zinc metagermanate (ZnGeO3) [No. 163] by r2SCAN meta-GGA → theoretical band gap 3.0 eV